Simulation summary

beta-silicon nitride (11-20) surface [P6_3/m] | DD-RSH-CAM, as a correction to r2SCAN | electron affinity (EA) from the DD-RSH-CAM hybrid functional 0.37 eV | DD-RSH-CAM ionization energy (IE) of the lowest-energy facet 7.29 eV; vs experiment: Si3N4 (amorphous): electron affinity = 2 eV
CsKLi4Se2S [P4/nmm], (001) surface | DD-RSH-CAM, as a correction to r2SCAN | electron affinity (EA) from the DD-RSH-CAM hybrid functional -1.07 eV | DD-RSH-CAM ionization energy (IE) of the lowest-energy facet 2.65 eV